Formula  Case  Theory  Remark  Thermochemical threshold at 0 K [eV]
production of NSi$_2$H$_6$⁻ plus SnCl$_3$ by dissociative attachment of a free electron to vapor-phase SnCl$_3$(NSi$_2$H$_6$)  -  CCSD(T)//ωB97X-D3(BJ)  not checked against measurements  0.46
gas-phase ion-pair formation e⁻ + Zr(OMe)4(NCMe) → Zr(OMe)4⁻ + MeCN⁺ + e⁻  NCMe: acetonitrile  B2GP-PLYP-D3(BJ)//ωB97X-D3(BJ)  not checked against measurements  12.98